formula & symmetry & system & theory & remark & calculated bandgap [eV] & measured \\
\hline
HfCo$_2$BGe & #107 & - & hybrid DFT (HSE06) & - & 0.0 & - \\
FeGeO3 clinopyroxene & C2/c & (001) surface, 7.5 Å film & hybrid DFT (HSE06) & doubtful & 1.5 & - \\
YPd4Sb2 & P42/mnm & - & DFT-PBEsol & - & 0.0 & - \\
Cd$_4$HgS$_4$Te & #8 & - & hybrid DFT (HSE06) & - & 1.0 & - \\
PtNi$_8$ & #139 & (110) surface plane, 10.6 Å film & hybrid DFT (HSE06) & - & 0.0 & - \\
ordered In$_{0.75}$Al$_{0.25}$As & #156 & (11-20) surface plane, 8.4 Å film & hybrid DFT (HSE06) & - & 1.9 & - \\
MgHg$_3$SeTe$_3$ & #160 & (11-20) surface plane, 6.8 Å film & hybrid DFT (HSE06) & - & 1.7 & - \\
PdNb$_2$S$_4$Se$_2$ & #12 & - & HSE06+D3(BJ) & - & 0.0 & - \\
Hf$_2$Rh$_2$Au & #127 & - & hybrid DFT (HSE06) & - & 0.0 & - \\
Sr2ScBiO6 & P21/c & (010) surface, 8.7 Å film & DFT (r2SCAN) & - & 1.4 & - \\
Ti$_5$Pd & #10 & - & WC & - & 0.0 & - \\
LaS$_2$ (lanthanum disulfide) & #71 & - & evGW@r2SCAN & - & 3.4 & - \\
ScCo & Pm-3m & (110) surface, 13.0 Å film & hybrid DFT (HSE06) & - & 0.0 & bulk ScCo (CsCl type, Pm-3m): band gap 0 eV (a metal, no gap) \\
WAl & #227 & - & hybrid DFT (HSE06) & - & 0.0 & - \\
SrRhGa & #129 & (100) surface plane, 4.4 Å film & hybrid DFT (HSE06) & - & 0.0 & - \\
Ga5AlN3As3 & P31m & (10-10) surface, 5.3 Å film & hybrid DFT (HSE06) & - & 1.5 & - \\